Task: estimate the r²SCAN ΔSCF on r²SCAN+rVV10 geometries result for a surface Zn atom (bonded to 3 O, and to N of the adsorbate; 1.2 Å below the adsorbate-free surface's top heavy atom; one of 2 alike) beside the adsorbed product of the step O-H* + Hf(NMe2)4 → O-Hf(NMe2)3* + HNMe2 on hydroxylated (0001) surface of wurtzite ZnO with 5.6 bridging OH groups per nm² (coverage 0.92 per nm²) (remark: its lab check passed, but had no case like this; the slab has an unscreened polarization field; the product may have lower forms).
Answer: Zn 2p3/2 core-level shift from the substrate line (final-state part only) -0.09 eV